Simulation summary

According to LAK, intermetallic MnPd [P4/mmm] (remark: doubtful: it relaxed to a cell whose proportions differ from the given one's by over 8%) has a total magnetic moment per atom of 0.0 μ_B/atom.